Simulation summary

crystal & system & theory & remark & activation barrier (from the adsorbed state) [eV] & transition-state energy (relative to the separated reactants) [eV] & reverse barrier (from the adsorbed products) [eV] \\
\hline
α-cristobalite SiO$_2$(101) at a hydroxyl coverage of 4.9 nm⁻² (one OH per silanol Si) & reaction O-SiHCl2* + NH3 → O-SiCl2(NH2)* + H2 (co-reactant's ligand exchange; following O-H* + SiHCl3 → O-SiHCl2* + HCl; the grafted Si is bonded to one O of the surface), calculated in a cell of 1.63 square nanometers & HSE06-D3(BJ)//r2SCAN+rVV10 with a ωB97M-V cluster correction & r2SCAN+rVV10 missed its lab check on barriers & 1.68 & 0.99 & 1.79 \\
NH$_2$/NH-terminated a-Si$_3$N$_4$ (4.3 NH$_2$ nm⁻², 4.3 NH nm⁻²) & etch step (*N)3SiF + HF(g) + NH3(g) → (*N)2SiF2 + *NH + NH3(g) (HF breaking the Si-N back bond, with NH3 as the proton's relay), attack on the 1.73 Å bond of the Si with pre-reaction bonds to F (1.60 Å) and N (1.73, 1.76, 1.78 Å), in a cell of 1.16 nm² & RPBE//r2SCAN+rVV10 & r2SCAN+rVV10 missed its lab check on barriers; a higher saddle may lie on the way; its edge-sharing tetrahedra may be unusually reactive; one patch of a glass that a learned potential made; one site of one small amorphous model; other bonds change too; the surface is metastable, as it has a lower form & 1.55 & 0.86 & 0.77 \\